Simulation summary

| crystal | space group | case | theory | result |
|---|---|---|---|---|
| Cd2Hg2Se3Te | Pm | (100)-plane biaxial strain: -1.5% | GGA-PBEsol | lowest q = 0 optical phonon frequency ν_opt (minus sign if imaginary) 19.15 1/cm |
| Na2CdSTe | P3m1 | +2.25% shear strain between [1-100] and [0001] | r²SCAN | lowest q = 0 optical phonon frequency ν_opt (minus sign if imaginary) 74.70 1/cm |
| stannite Cu2CdGeSe4 | I-42m | - | PET-OMat-S+D3(BJ) (machine-learned potential) | atomic volume 22.9 Å3/atom |
| Pt2SnS4Se2 | P3m1 | under uniaxial strain of +3% in the [1-100] direction, other dimensions fixed | HSE06+D3(BJ) | calculated smallest valence-to-conduction band gap at the same k-point 1.432 eV; elastic strain energy 10.53 meV/atom; axial stress under uniaxial loading (tensile positive) 5.673 GPa |
| NaBaAgSnTe4 | I-4 | - | TASK | electron effective mass m* 0.75 m_0 |
| Cu2Ge4Sb5As | Cm | - | HSE06 | heat of formation 0.03 eV per atom |
| tI16-B2CO | - | at 5 gigapascals | GGA-PBEsol | calculated energy band gap 2.84 eV |
| tungsten aluminum nitride W5AlN6 | P3m1 | - | AM05 | atomic volume 11.3 Å3/atom |